First-principles data

| Compound | Case | Theory | Remark | CBM weight on V [%] | Spin splitting at the bottom of the conduction band (E_minority − E_majority) [eV] |
|---|---|---|---|---|---|
| heavily doped Ge (Fd-3m) with V substituting for 0.781% of the host atoms (3.4×10²⁰ cm⁻³) | regularly spaced neutral dopants, constrained to the pristine r2SCAN cell, no SO coupling, CBM assigned to the L point | TASK on r2SCAN geometries | not checked against measurements | 0.2 | 0.007 |